Calculations on a single Cu adatom on Cu(100) with 25% of the surface-layer atoms replaced by Pb with transition-state theory on RPBE with r2SCAN+rVV10's prefactor (remark: not checked against measurements; the adatom is metastable, as it's lower once it enters or rearranges the surface; the added element's arrangement is assumed; the prefactor is assumed, and may be tenfold off) yield a rate per path of exchange with a surface atom (25 °C) of 3.3e+08 s⁻¹, a rate per path of exchange with a surface atom (100 °C) of 2.1e+09 s⁻¹, a rate per path of exchange with a surface atom (250 °C) of 1.8e+10 s⁻¹ and a rate per path of exchange with a surface atom (400 °C) of 5.9e+10 s⁻¹.